| Formula | Symmetry | System | Theory | Remark | Density of states within about 0.2 eV of the Fermi energy [states/eV per atom] |
|---|---|---|---|---|---|
| Ti7Ru | I4/mmm | - | r²SCAN-L | - | 1.716 |
| monoclinic Ca<sub>5</sub>Pt<sub>4</sub> | C2/m, monoclinic | +2.25% biaxial strain in the (001) plane, other dimensions held | LDA | doubtful: the k-mesh, or the interpolation on it, may be too coarse | 0.290 |